DFT results

C6H6N4O3Pb (P-1) by r2SCAN+rVV10 shifted to the HSE06 gap => photon energy at which the direct absorption coefficient reaches 1 μm⁻¹ 3.65 eV, calculated absorption onset relative to the band gap 0.06 eV, photon energy at which the direct absorption coefficient reaches 10 μm⁻¹ 4.58 eV, α_direct at λ = 589 nm 0.00 per μm, ideal solar cell efficiency for a 0.5 μm thick absorber with direct absorption only 0.6 %
BaY2F8 (P4/mmm) by r2SCAN shifted to the HSE06 gap => photon energy at which the direct absorption coefficient reaches 1 μm⁻¹ 9.10 eV, calculated absorption onset relative to the band gap 0.66 eV, photon energy at which the direct absorption coefficient reaches 10 μm⁻¹ 10.13 eV, α_direct at λ = 589 nm 0.00 per μm, ideal solar cell efficiency for a 0.5 μm thick absorber with direct absorption only 0.0 %
Sr2ScSbO6 (P2_1/c) by r2SCAN shifted to the HSE06 gap => photon energy at which the direct absorption coefficient reaches 1 μm⁻¹ 6.35 eV, calculated absorption onset relative to the band gap 0.65 eV, photon energy at which the direct absorption coefficient reaches 10 μm⁻¹ 6.65 eV, α_direct at λ = 589 nm 0.00 per μm, ideal solar cell efficiency for a 0.5 μm thick absorber with direct absorption only 0.0 %
CsSrZnCl5 (C2/c) by r2SCAN+rVV10 shifted to the HSE06 gap => photon energy at which the direct absorption coefficient reaches 1 μm⁻¹ 6.24 eV, calculated absorption onset relative to the band gap 0.05 eV, photon energy at which the direct absorption coefficient reaches 10 μm⁻¹ 6.90 eV, α_direct at λ = 589 nm 0.00 per μm, ideal solar cell efficiency for a 0.5 μm thick absorber with direct absorption only 0.0 %
C24H20O4PRe (I-4) by r2SCAN+rVV10 shifted to the HSE06 gap => photon energy at which the direct absorption coefficient reaches 1 μm⁻¹ 4.99 eV, calculated absorption onset relative to the band gap 0.09 eV, photon energy at which the direct absorption coefficient reaches 10 μm⁻¹ 5.00 eV, α_direct at λ = 589 nm 0.00 per μm, ideal solar cell efficiency for a 0.5 μm thick absorber with direct absorption only 0.0 %
C16H16F3NO4 (P-1) by r2SCAN+rVV10 shifted to the HSE06 gap => photon energy at which the direct absorption coefficient reaches 1 μm⁻¹ 3.62 eV, calculated absorption onset relative to the band gap 0.02 eV, photon energy at which the direct absorption coefficient reaches 10 μm⁻¹ 4.50 eV, α_direct at λ = 589 nm 0.00 per μm, ideal solar cell efficiency for a 0.5 μm thick absorber with direct absorption only 0.7 %
BaSnO3 (C2/c) by r2SCAN shifted to the HSE06 gap => photon energy at which the direct absorption coefficient reaches 1 μm⁻¹ 4.41 eV, calculated absorption onset relative to the band gap 0.29 eV, photon energy at which the direct absorption coefficient reaches 10 μm⁻¹ 5.28 eV, α_direct at λ = 589 nm 0.00 per μm, ideal solar cell efficiency for a 0.5 μm thick absorber with direct absorption only 0.0 %
LiNiAlF6 (P4_2nm) by r2SCAN+U shifted to the HSE06 gap => photon energy at which the direct absorption coefficient reaches 1 μm⁻¹ 6.74 eV, calculated absorption onset relative to the band gap 0.11 eV, photon energy at which the direct absorption coefficient reaches 10 μm⁻¹ 7.14 eV, α_direct at λ = 589 nm 0.00 per μm, ideal solar cell efficiency for a 0.5 μm thick absorber with direct absorption only 0.0 %